First-principles data

Task: estimate the r²SCAN on HSE06 geometries result for a Mg–Zn defect pair (Mg_Zn–Zn_Ga) in InGaZnO4 [P2/m] (Ga and Zn ordered in rows, charge 0, spin 1/2, about C1 symmetry, nucleus: Ga with 5 O at 1.88 to 2.00 Å, 1.94 Å from the atom with the most spin) (remark: the isotropic part lacks core polarization; in a test radical the isotropic part was over 25% off the all-electron value).
Answer: isotropic ⁶⁹Ga hyperfine coupling a -55.4 MHz and axial ⁶⁹Ga hyperfine coupling b (A∥ = a + 2b) 0.78 MHz